ZrTiSiGe (Pmm2) by GGA-PBEsol => length of lattice vector a 3.734 Å, cell parameter along the b axis 7.463 Å, c 4.791 Å, volumetric mass density 5.966 g/cm3, average nearest-neighbour interatomic distance 2.627 Å
Ni2AuAg (Pmm2) by GGA-PBEsol => magnetization M 0.16 μB/atom
Hf3NbO8 (I-42m) by revPBE (remark: without LO-TO splitting) => maximum zone-center phonon frequency (no LO-TO splitting) 681 cm⁻¹
PbVO3 (Pm-3m), on the lattice of PbSbO3 by PW91 => magnetization M 0.20 μB/atom
Cu2ScGaO4 (P-3m1) by WC => CBM effective mass 0.47 mₑ
AuCu3Sn4 (P-3m1), +3.6% shear strain between [11-20] and [1-100] by GGA-PBE => N(E) within ~0.2 eV of E_F 0.354 states/eV per atom, strain energy 1.801 meV atom⁻¹, σ_shear 0.795 GPa
PtCo5Al2 (R-3m) by GGA-PBE => N(E) within ~0.2 eV of E_F 1.048 states/eV per atom, degree of spin polarisation around E_F -60.45 %, largest on-site spin moment 1.840 μB
lithium bisulfide (Pmc21), -3% uniaxial strain along [010], other dimensions held by HSE06@PBE => calculated band gap E_g 4.56 eV